Task: estimate the r²SCAN result for Al3BC [P6_3/mmc].
Answer: density 2.75 g/cm³, cohesive energy 4.78 eV/atom and states at Fermi level 0.115 per eV per atom

Q: What does r²SCAN give for MgHgAs4 [F222]?
A: The density is 5.79 g/cm³, the energy above competing phases is 71 meV/atom and the cohesive energy is 2.46 eV/atom.

Q: What does r²SCAN give for Cs4TeI2 [Cmmm]?
A: The density is 3.06 g/cm³, the energy above competing phases is 73 meV/atom and the cohesive energy is 2.55 eV/atom.

Task: estimate the GGA-PBEsol result for Bi12WMo3Te2O36 [P1].
Answer: density 8.70 g/cm³

Q: What does r2SCAN+rVV10 give for Mo4C15O3N4Cl8 [Amm2]?
A: The density is 3.34 g/cm³, the energy above competing phases is 127 meV/atom, the cohesive energy is 5.77 eV/atom and the states at Fermi level is 0.28 per eV per atom.

Q: What does r²SCAN give for Sn13Ge4 [Fd-3m]?
A: The density is 4.85 g/cm³ and the cohesive energy is 3.32 eV/atom.

Q: What does r2SCAN+U give for RbTl3Cu4O4 [Cm]?
A: The density is 7.15 g/cm³ and the energy above competing phases is 13 meV/atom.

Q: What does GGA-PBEsol give for Zr2Zn [I4/mmm]?
A: The density is 6.97 g/cm³, the energy above competing phases is 27 meV/atom and the states at Fermi level is 1.17 per eV per atom.